First-principles data

Cd3SSe2 [Immm] by PET-MAD-S 1.6 (machine-learned potential) -> atomic volume 22 Å³ per atom
intermetallic Fe₂Co₃Ga [P4/mmm], -1.5% equibiaxial strain in (100) by PET-OMat-S (machine-learned potential) -> atomic volume 12 Å³ per atom
SnGeO4 [Cmmm] by PBEsol -> atomic volume 11 Å³ per atom
Pt6AgIn [P4/mmm], +2% biaxial strain in the (110) plane by r2SCAN -> atomic volume 16 Å³ per atom
magnesium scandium aluminum oxide MgScAlO₄ [R3m] by PBEsol -> atomic volume 11 Å³ per atom
intermetallic Li₂Mg₄PtNi [R3̄m] by PBE -> atomic volume 16 Å³ per atom
intermetallic PdAuSn₈ [C222] by PET-OMAD-S (machine-learned potential) -> atomic volume 24 Å³ per atom
Li2TaNbO6 [C2] by MACE-MPA-0 (machine-learned potential) -> atomic volume 13 Å³ per atom